formula & symmetry & functional & E_above_hull [meV per atom] & density [g/cm3] \\
\hline
Rb$_2$NiO$_2$ & I4/mmm, #139 & r2SCAN+U & 0.0 & 3.85 \\